formula; symmetry; functional; E_form [eV per atom]
AlTaO4; Cmmm; PBEsol; -2.98